V4O7 (P-1): theory against experiment

Cohesive energy
- calculated, r2SCAN: 6.18 eV/atom
- calculated, r2SCAN+rVV10: 6.33 eV/atom
- expt.: 6.0567 eV per atom (triclinic, 0 K)

Band gap
- calculated, r2SCAN: 0.00 eV
- calculated, B3LYP, on the r2SCAN+U structure: 1.75 eV
- calculated, PBEsol: 0.00 eV
- calculated, LDA: 0.00 eV
- calculated, r2SCAN+U: 0.28 eV
- calculated, B3LYP: 2.30 eV
- calculated, HSEsol: 1.38 eV
- calculated, optB88-vdW: 0.00 eV
- calculated, PBE0: 2.91 eV
- calculated, HSE06: 1.95 eV
- calculated, PBE: 0.00 eV
- calculated, PBEsol with its own U and V, on the r2SCAN+U structure: 2.46 eV
- calculated, r2SCANh, on the r2SCAN+U structure: 0.91 eV
- calculated, PBE+D3: 0.00 eV
- expt.: 0.15 eV